r²SCAN run on MoIr5 (space group Amm2, #38) finished: electronic density of states near the Fermi level (within about 0.4 eV) = 0.782 states/eV per atom